Relaxed structures from a DFT study of Pd on Ta's site at the 1/2⟨111⟩ 71° mixed dislocation in Ta (Im-3m)

They can include metastable forms and reference structures, such as a clean host or a free molecule. Learned potentials proposed many of the starting structures, and made any amorphous part.

The defect in the dipole's cell (PdTa413), relaxed in PBEsol with the first 231 atoms held:
414
Lattice="30.8487 0 -0.4737 1.2608 27.9065 0.4453 0 0 8.5265" pbc="T T T"
Ta 14.874 15.332 0.028
Ta 7.152 10.682 0.148
Ta 10.999 13.112 0.087
Ta 7.092 15.407 0.147
Ta 19.155 22.257 0.098
Ta 10.897 8.396 0.165
Ta 3.28 12.8 0.208
Ta 23.549 24.294 0.231
Ta 4.018 3.467 0.433
Ta 8.194 5.916 0.442
Ta 27.9 21.998 0.473
Ta 8.321 1.388 0.553
Ta 12.544 3.618 0.685
Ta 25.194 19.517 0.75
Ta 13.573 13.009 0.996
Ta 13.613 17.757 0.997
Ta 17.624 19.985 0.979
Ta 9.647 20.142 1.04
Ta 5.534 22.376 1.026
Ta 13.698 22.417 1.038
Ta 1.227 24.447 0.955
Ta 9.606 24.735 1.019
Ta 5.402 26.893 0.951
Ta 6.077 8.172 1.098
Ta 9.707 10.812 1.052
Ta 5.829 12.969 1.112
Ta 9.69 15.467 1.05
Ta 5.74 17.719 1.105
Ta 21.946 22.139 1.067
Ta 17.883 24.565 1.094
Ta 13.751 26.983 1.077
Ta 1.963 15.114 1.179
Ta 1.703 19.909 1.154
Ta 26.382 24.253 1.28
Ta 2.677 1.157 1.415
Ta 6.875 3.611 1.431
Ta 30.835 22.162 1.491
Ta 11.108 1.388 1.567
Ta 11.217 5.923 1.664
Ta 31.465 17.425 1.678
Ta 27.564 19.526 1.82
Ta 8.526 8.387 1.937
Ta 16.213 17.662 1.913
Ta 20.225 19.872 1.871
Ta 4.061 24.584 1.924
Ta 8.203 26.988 1.936
Ta 12.26 10.707 1.957
Ta 8.401 13.1 2.016
Ta 12.291 15.434 1.957
Ta 8.356 17.796 2.011
Ta 4.319 20.026 2.043
Ta 12.322 20.127 1.968
Ta 16.417 22.349 1.992
Ta 8.263 22.433 1.974
Ta 12.353 24.729 1.994
Ta 4.626 10.489 2.079
Ta 4.515 15.278 2.082
Ta 24.877 21.99 2.094
Ta 20.705 24.43 2.068
Ta 16.543 26.885 2.065
Ta 5.258 5.752 2.266
Ta 29.218 24.302 2.327
Ta 5.515 1.293 2.397
Ta 9.711 3.66 2.478
Ta 13.907 1.295 2.568
Ta 22.75 19.713 2.738
Ta 30.013 19.743 2.659
Ta 2.568 26.757 2.815
Ta 10.998 13.112 2.929
Ta 14.874 15.332 2.871
Ta 10.988 17.809 2.925
Ta 14.983 20.069 2.899
Ta 2.786 22.284 2.927
Ta 19.155 22.257 2.94
Ta 10.982 22.448 2.926
Ta 6.848 24.683 2.892
Ta 10.978 27.022 2.926
Ta 10.897 8.396 3.007
Ta 7.152 10.682 2.99
Ta 7.092 15.407 2.989
Ta 3.157 17.596 3.046
Ta 6.974 20.103 2.959
Ta 15.106 24.668 2.965
Ta 3.28 12.8 3.051
Ta 23.549 24.294 3.073
Ta 4.018 3.467 3.275
Ta 8.194 5.916 3.284
Ta 27.9 21.998 3.315
Ta 8.321 1.388 3.396
Ta 12.544 3.618 3.527
Ta 25.193 19.517 3.592
Ta 13.573 13.009 3.838
Ta 13.613 17.757 3.839
Ta 17.624 19.985 3.821
Ta 1.227 24.447 3.798
Ta 5.402 26.893 3.793
Ta 6.078 8.172 3.94
Ta 9.707 10.812 3.894
Ta 9.69 15.466 3.893
Ta 5.74 17.719 3.947
Ta 9.647 20.142 3.882
Ta 21.946 22.139 3.909
Ta 5.534 22.376 3.869
Ta 13.698 22.417 3.88
Ta 17.883 24.565 3.937
Ta 9.606 24.735 3.861
Ta 13.751 26.983 3.919
Ta 5.829 12.969 3.954
Ta 1.963 15.114 4.021
Ta 1.703 19.909 3.996
Ta 26.382 24.253 4.122
Ta 2.677 1.157 4.257
Ta 6.875 3.611 4.273
Ta 30.835 22.162 4.333
Ta 11.108 1.388 4.409
Ta 11.216 5.923 4.506
Ta 31.465 17.425 4.52
Ta 27.564 19.526 4.662
Ta 20.225 19.872 4.714
Ta 8.527 8.387 4.779
Ta 12.26 10.707 4.799
Ta 12.291 15.434 4.799
Ta 16.213 17.662 4.755
Ta 12.322 20.127 4.81
Ta 16.417 22.349 4.834
Ta 8.263 22.433 4.816
Ta 4.061 24.584 4.767
Ta 12.353 24.729 4.836
Ta 8.203 26.988 4.778
Ta 4.626 10.489 4.921
Ta 8.401 13.1 4.858
Ta 4.515 15.278 4.924
Ta 8.356 17.796 4.853
Ta 4.319 20.026 4.885
Ta 24.877 21.99 4.937
Ta 20.705 24.43 4.911
Ta 16.543 26.885 4.907
Ta 5.258 5.752 5.108
Ta 5.515 1.293 5.239
Ta 29.218 24.302 5.169
Ta 9.711 3.66 5.32
Ta 13.907 1.295 5.41
Ta 30.013 19.743 5.501
Ta 22.75 19.713 5.581
Ta 14.874 15.332 5.713
Ta 14.984 20.069 5.741
Ta 6.848 24.683 5.734
Ta 2.568 26.757 5.657
Ta 10.897 8.396 5.849
Ta 7.152 10.682 5.833
Ta 10.999 13.113 5.771
Ta 7.092 15.407 5.831
Ta 10.988 17.809 5.767
Ta 6.974 20.103 5.801
Ta 2.786 22.284 5.769
Ta 19.155 22.257 5.782
Ta 10.982 22.448 5.768
Ta 15.106 24.668 5.807
Ta 10.978 27.022 5.768
Ta 3.28 12.8 5.893
Ta 3.157 17.596 5.889
Ta 23.549 24.295 5.915
Ta 4.018 3.467 6.117
Ta 8.194 5.916 6.127
Ta 8.321 1.388 6.238
Ta 27.899 21.998 6.158
Ta 12.544 3.618 6.369
Ta 25.194 19.517 6.434
Ta 1.227 24.447 6.64
Ta 5.402 26.893 6.635
Ta 9.707 10.812 6.736
Ta 13.573 13.009 6.68
Ta 9.69 15.467 6.735
Ta 13.613 17.757 6.681
Ta 17.624 19.985 6.663
Ta 9.647 20.142 6.724
Ta 5.534 22.376 6.711
Ta 13.698 22.417 6.722
Ta 9.606 24.735 6.703
Ta 6.077 8.172 6.782
Ta 5.829 12.969 6.796
Ta 5.74 17.719 6.789
Ta 1.703 19.909 6.838
Ta 21.946 22.139 6.751
Ta 17.883 24.565 6.779
Ta 13.751 26.983 6.761
Ta 1.963 15.114 6.864
Ta 26.382 24.253 6.964
Ta 2.677 1.157 7.099
Ta 6.875 3.611 7.115
Ta 30.835 22.162 7.175
Ta 11.108 1.388 7.251
Ta 11.217 5.923 7.347
Ta 31.465 17.425 7.362
Ta 27.564 19.526 7.504
Ta 8.527 8.387 7.621
Ta 12.26 10.707 7.641
Ta 12.291 15.434 7.642
Ta 16.213 17.662 7.598
Ta 20.225 19.872 7.555
Ta 4.061 24.584 7.609
Ta 8.203 26.988 7.62
Ta 8.401 13.1 7.7
Ta 8.356 17.796 7.695
Ta 4.319 20.026 7.727
Ta 12.322 20.127 7.653
Ta 16.417 22.349 7.676
Ta 8.263 22.433 7.659
Ta 12.353 24.729 7.678
Ta 16.543 26.885 7.75
Ta 4.626 10.49 7.763
Ta 4.515 15.278 7.767
Ta 24.877 21.99 7.778
Ta 20.705 24.43 7.752
Ta 5.258 5.752 7.95
Ta 29.218 24.303 8.01
Ta 5.515 1.293 8.081
Ta 9.712 3.66 8.162
Ta 13.907 1.295 8.252
Ta 30.014 19.743 8.343
Ta 22.751 19.713 8.422
Ta 2.568 26.757 8.5
Ta 10.988 17.809 8.61
Ta 6.974 20.103 8.643
Ta 14.983 20.069 8.584
Ta 2.786 22.284 8.612
Ta 10.982 22.448 8.611
Ta 6.848 24.683 8.577
Ta 15.106 24.668 8.65
Ta 10.978 27.022 8.611
Ta 3.157 17.596 8.731
Ta 22.345 0.933 -0.164
Ta 18.216 3.351 -0.179
Ta 30.35 10.193 -0.193
Ta 30.263 14.943 -0.198
Ta 26.486 3.175 -0.097
Ta 22.405 5.51 -0.126
Ta 30.552 5.538 -0.115
Ta 26.431 7.775 -0.13
Ta 18.465 7.927 -0.056
Ta 22.486 10.145 -0.085
Ta 26.404 12.45 -0.13
Ta 22.52 14.897 -0.085
Ta 30.69 1.022 -0.036
Ta 14.781 10.531 0.032
Ta 18.662 12.705 -0.027
Ta 3.539 8.004 0.232
Ta 19.363 26.751 0.203
Ta 27.772 26.525 0.361
Ta 16.732 1.162 0.71
Ta 25.112 0.896 0.832
Ta 20.987 3.241 0.784
Ta 25.103 5.479 0.831
Ta 16.945 5.656 0.82
Ta 29.122 7.81 0.789
Ta 25.099 10.094 0.83
Ta 28.997 12.499 0.767
Ta 25.092 14.795 0.829
Ta 28.94 17.229 0.766
Ta 29.239 3.234 0.864
Ta 21.125 7.847 0.86
Ta 17.315 10.371 0.937
Ta 21.217 12.582 0.878
Ta 17.432 15.197 0.94
Ta 21.311 17.378 0.882
Ta 13.341 8.197 1.019
Ta 2.087 10.318 1.183
Ta 22.186 26.617 1.19
Ta 2.457 5.629 1.302
Ta 30.578 26.621 1.361
Ta 19.553 1.03 1.69
Ta 15.392 3.483 1.69
Ta 27.727 10.111 1.747
Ta 27.689 14.808 1.741
Ta 27.887 0.929 1.822
Ta 23.741 3.197 1.767
Ta 27.815 5.485 1.785
Ta 19.688 5.573 1.769
Ta 23.773 7.788 1.784
Ta 19.891 10.24 1.849
Ta 23.805 12.466 1.802
Ta 19.973 15.049 1.848
Ta 23.832 17.202 1.799
Ta 15.87 8.039 1.885
Ta 16.12 12.859 1.907
Ta 0.726 12.634 2.147
Ta 0.923 7.888 2.184
Ta 24.985 26.526 2.19
Ta 1.18 3.331 2.306
Ta 30.263 14.944 2.645
Ta 22.344 0.935 2.679
Ta 26.482 3.183 2.74
Ta 18.218 3.351 2.663
Ta 22.396 5.493 2.711
Ta 30.552 5.54 2.728
Ta 14.15 5.773 2.691
Ta 26.453 7.776 2.707
Ta 30.349 10.191 2.65
Ta 26.402 12.443 2.707
Ta 26.385 17.099 2.705
Ta 30.689 1.022 2.806
Ta 18.474 7.929 2.781
Ta 22.477 10.161 2.751
Ta 18.663 12.707 2.816
Ta 22.519 14.896 2.759
Ta 18.781 17.537 2.821
Ta 14.782 10.531 2.875
Ta 19.365 26.754 3.046
Ta 3.538 8.004 3.076
Ta 27.773 26.527 3.205
Ta 16.734 1.164 3.552
Ta 21 3.259 3.637
Ta 29.103 7.811 3.641
Ta 28.999 12.502 3.61
Ta 28.94 17.23 3.608
Ta 25.112 0.894 3.674
Ta 29.24 3.235 3.706
Ta 25.114 5.469 3.668
Ta 16.947 5.656 3.662
Ta 21.111 7.848 3.696
Ta 25.103 10.108 3.665
Ta 21.223 12.569 3.727
Ta 25.093 14.795 3.67
Ta 21.311 17.377 3.725
Ta 17.313 10.371 3.779
Ta 17.434 15.197 3.782
Ta 13.341 8.197 3.86
Ta 2.084 10.318 4.024
Ta 22.187 26.62 4.031
Ta 2.455 5.629 4.144
Ta 30.578 26.622 4.202
Ta 19.554 1.031 4.53
Ta 15.393 3.483 4.531
Ta 23.74 3.205 4.605
Ta 27.815 5.489 4.623
Ta 19.695 5.574 4.608
Pd 23.775 7.793 4.629
Ta 27.721 10.11 4.587
Ta 23.802 12.466 4.64
Ta 27.689 14.809 4.585
Ta 23.832 17.202 4.641
Ta 27.887 0.93 4.667
Ta 15.871 8.039 4.731
Ta 19.894 10.242 4.685
Ta 16.12 12.859 4.749
Ta 19.976 15.044 4.688
Ta 0.921 7.888 5.026
Ta 0.726 12.634 4.99
Ta 24.985 26.528 5.032
Ta 1.18 3.331 5.147
Ta 22.346 0.932 5.522
Ta 18.218 3.352 5.504
Ta 14.152 5.772 5.533
Ta 30.35 10.193 5.492
Ta 26.397 12.436 5.546
Ta 30.262 14.942 5.486
Ta 26.384 17.099 5.547
Ta 30.689 1.023 5.648
Ta 26.476 3.192 5.577
Ta 22.395 5.498 5.564
Ta 30.552 5.538 5.569
Ta 26.45 7.776 5.561
Ta 18.485 7.929 5.617
Ta 22.481 10.16 5.605
Ta 22.521 14.896 5.601
Ta 14.783 10.531 5.717
Ta 18.66 12.707 5.657
Ta 18.781 17.537 5.663
Ta 3.54 8.004 5.918
Ta 19.363 26.752 5.889
Ta 27.771 26.528 6.046
Ta 16.734 1.162 6.394
Ta 25.114 0.897 6.516
Ta 20.993 3.248 6.474
Ta 29.238 3.234 6.548
Ta 25.113 5.462 6.522
Ta 16.947 5.658 6.502
Ta 21.104 7.848 6.548
Ta 29.114 7.811 6.479
Ta 25.108 10.11 6.519
Ta 28.996 12.502 6.451
Ta 25.094 14.795 6.511
Ta 28.939 17.229 6.45
Ta 17.315 10.369 6.62
Ta 21.218 12.576 6.567
Ta 17.432 15.198 6.623
Ta 21.31 17.377 6.566
Ta 13.343 8.198 6.702
Ta 2.085 10.317 6.867
Ta 22.186 26.619 6.873
Ta 2.457 5.63 6.986
Ta 30.576 26.624 7.045
Ta 19.554 1.031 7.376
Ta 23.737 3.198 7.442
Ta 15.392 3.482 7.373
Ta 19.692 5.568 7.446
Ta 27.724 10.11 7.424
Ta 27.69 14.812 7.425
Ta 27.888 0.928 7.507
Ta 27.818 5.488 7.462
Ta 23.772 7.789 7.474
Ta 19.887 10.242 7.525
Ta 23.8 12.468 7.48
Ta 19.975 15.043 7.533
Ta 23.831 17.202 7.483
Ta 15.87 8.04 7.571
Ta 16.121 12.859 7.592
Ta 0.726 12.633 7.831
Ta 0.92 7.887 7.871
Ta 24.985 26.526 7.874
Ta 1.18 3.332 7.989
Ta 14.15 5.772 8.376
Ta 26.385 17.099 8.389
Ta 18.781 17.537 8.505

The defect in the perfect supercell (PdTa215), relaxed in PBEsol with the first 36 atoms held:
216
Lattice="21.4369 0 -0.9474 12.0583 20.8855 0 0 0 8.5265" pbc="T T T"
Ta 8.039 9.283 0
Ta 12.058 11.603 0
Ta 24.117 13.924 0
Ta 20.097 16.244 0
Ta 10.719 9.283 0.947
Ta 6.699 11.603 0.947
Ta 18.757 13.924 0.947
Ta 22.777 16.244 0.947
Ta 9.379 6.962 1.895
Ta 9.379 11.603 1.895
Ta 21.437 13.924 1.895
Ta 21.437 18.565 1.895
Ta 8.039 9.283 2.842
Ta 12.058 11.603 2.842
Ta 24.117 13.924 2.842
Ta 20.097 16.244 2.842
Ta 10.719 9.283 3.79
Ta 6.699 11.603 3.79
Ta 18.757 13.924 3.79
Ta 22.777 16.244 3.79
Ta 9.379 6.962 4.737
Ta 9.379 11.603 4.737
Ta 21.437 13.924 4.737
Ta 21.437 18.565 4.737
Ta 8.039 9.283 5.684
Ta 12.058 11.603 5.684
Ta 24.117 13.924 5.684
Ta 20.097 16.244 5.684
Ta 10.719 9.283 6.632
Ta 6.699 11.603 6.632
Ta 18.757 13.924 6.632
Ta 22.777 16.244 6.632
Ta 9.379 6.962 7.579
Ta 9.379 11.603 7.579
Ta 21.437 13.924 7.579
Ta 21.437 18.565 7.579
Ta 8.038 0.001 -0.001
Ta 16.091 0.008 -0.001
Ta 4.004 2.321 -0.001
Ta 12.063 2.321 0.004
Pd 20.096 2.321 0.001
Ta 8.038 4.641 0
Ta 16.091 4.633 -0.001
Ta 24.103 4.633 0
Ta 20.098 6.943 0
Ta 4.018 6.958 0
Ta 12.06 6.961 0.001
Ta 16.08 9.28 -0.003
Ta 24.115 9.279 0.003
Ta 20.098 11.599 0
Ta 8.04 13.926 0
Ta 16.078 13.923 -0.001
Ta 12.057 16.249 0
Ta 28.138 16.248 -0.003
Ta 16.075 18.569 0
Ta 24.119 18.566 0
Ta 32.155 18.584 -0.001
Ta 2.667 0.009 0.947
Ta 10.72 0 0.948
Ta 6.695 2.321 0.944
Ta 14.753 2.321 0.947
Ta 10.72 4.641 0.948
Ta 22.77 6.949 0.946
Ta 6.696 6.961 0.947
Ta 14.741 6.958 0.947
Ta 18.759 9.278 0.946
Ta 14.738 11.604 0.949
Ta 22.776 11.601 0.947
Ta 10.718 13.928 0.948
Ta 26.796 13.923 0.948
Ta 14.736 16.247 0.95
Ta 18.756 18.566 0.946
Ta 26.798 18.569 0.947
Ta 18.755 4.643 0.952
Ta 30.81 20.883 0.955
Ta 5.356 0 1.894
Ta 13.403 0.003 1.895
Ta 1.344 2.319 1.899
Ta 9.38 2.32 1.895
Ta 17.411 2.319 1.904
Ta 5.355 4.64 1.894
Ta 13.402 4.639 1.895
Ta 21.439 4.644 1.897
Ta 17.422 6.956 1.892
Ta 25.452 6.959 1.895
Ta 5.357 9.281 1.895
Ta 13.399 9.282 1.893
Ta 21.437 9.277 1.894
Ta 17.417 11.603 1.894
Ta 25.456 11.602 1.895
Ta 13.396 13.926 1.895
Ta 9.38 16.249 1.895
Ta 17.416 16.247 1.895
Ta 25.458 16.244 1.893
Ta 13.391 18.578 1.893
Ta 29.479 18.57 1.891
Ta 8.038 0.001 2.841
Ta 16.089 0.004 2.838
Ta 4.013 2.32 2.837
Ta 12.059 2.321 2.844
Ta 20.098 2.319 2.846
Ta 8.039 4.64 2.841
Ta 16.089 4.636 2.839
Ta 24.106 4.634 2.838
Ta 20.097 6.948 2.838
Ta 12.061 6.962 2.842
Ta 16.081 9.278 2.841
Ta 24.115 9.281 2.844
Ta 20.097 11.601 2.841
Ta 8.038 13.924 2.841
Ta 16.076 13.925 2.842
Ta 28.139 16.249 2.842
Ta 12.057 16.251 2.843
Ta 16.074 18.568 2.842
Ta 24.119 18.565 2.841
Ta 32.153 18.578 2.84
Ta 12.059 20.878 2.849
Ta 2.669 0.007 3.785
Ta 10.718 0 3.789
Ta 18.763 0.013 3.789
Ta 6.694 2.321 3.789
Ta 14.733 2.319 3.798
Ta 22.764 2.32 3.787
Ta 10.718 4.642 3.789
Ta 18.765 4.63 3.788
Ta 6.697 6.961 3.79
Ta 14.74 6.958 3.789
Ta 22.779 6.966 3.797
Ta 18.76 9.279 3.787
Ta 14.738 11.604 3.789
Ta 22.776 11.602 3.79
Ta 10.717 13.927 3.789
Ta 26.797 13.925 3.788
Ta 14.737 16.246 3.792
Ta 18.756 18.566 3.789
Ta 26.798 18.569 3.79
Ta 5.355 0.001 4.736
Ta 13.403 0.001 4.738
Ta 21.429 0.012 4.737
Ta 9.379 2.321 4.737
Ta 17.431 2.321 4.738
Ta 5.354 4.641 4.735
Ta 13.403 4.641 4.738
Ta 21.431 4.628 4.737
Ta 17.416 6.967 4.728
Ta 5.359 9.282 4.737
Ta 13.398 9.282 4.737
Ta 21.437 9.278 4.737
Ta 17.419 11.601 4.736
Ta 25.455 11.601 4.739
Ta 13.397 13.926 4.738
Ta 9.379 16.249 4.737
Ta 17.418 16.245 4.737
Ta 25.457 16.245 4.736
Ta 13.4 18.561 4.745
Ta 29.473 18.56 4.728
Ta 8.04 0 5.684
Ta 16.089 0.008 5.688
Ta 4.024 2.322 5.675
Ta 12.063 2.32 5.684
Ta 20.095 2.321 5.679
Ta 8.04 4.642 5.684
Ta 16.089 4.634 5.688
Ta 24.105 4.637 5.688
Ta 20.1 6.949 5.686
Ta 4.017 6.958 5.684
Ta 12.06 6.961 5.684
Ta 16.078 9.281 5.682
Ta 24.114 9.278 5.684
Ta 20.099 11.601 5.685
Ta 8.04 13.924 5.684
Ta 16.078 13.923 5.684
Ta 12.056 16.248 5.687
Ta 28.137 16.246 5.682
Ta 16.076 18.569 5.684
Ta 24.118 18.566 5.684
Ta 32.156 18.579 5.688
Ta 2.669 0.006 6.634
Ta 10.719 0.002 6.632
Ta 6.699 2.32 6.629
Ta 14.745 2.322 6.636
Ta 10.72 4.641 6.633
Ta 18.757 4.648 6.624
Ta 6.696 6.961 6.632
Ta 14.742 6.959 6.632
Ta 22.774 6.957 6.634
Ta 18.759 9.276 6.631
Ta 14.739 11.601 6.632
Ta 22.778 11.603 6.633
Ta 10.719 13.926 6.632
Ta 26.797 13.925 6.631
Ta 14.735 16.249 6.632
Ta 30.816 16.25 6.632
Ta 18.755 18.565 6.632
Ta 26.801 18.568 6.631
Ta 30.814 20.882 6.628
Ta 5.355 0.002 7.578
Ta 13.403 0.001 7.58
Ta 1.347 2.322 7.569
Ta 9.378 2.321 7.579
Ta 17.413 2.322 7.573
Ta 5.355 4.639 7.578
Ta 13.402 4.641 7.58
Ta 21.443 4.643 7.571
Ta 17.425 6.949 7.581
Ta 5.358 9.283 7.581
Ta 13.4 9.28 7.579
Ta 21.436 9.278 7.579
Ta 17.419 11.601 7.578
Ta 25.457 11.604 7.578
Ta 13.399 13.924 7.58
Ta 17.417 16.245 7.581
Ta 25.458 16.247 7.579
Ta 13.394 18.571 7.582
Ta 29.483 18.578 7.58
Ta 0.003 -0.002 8.521
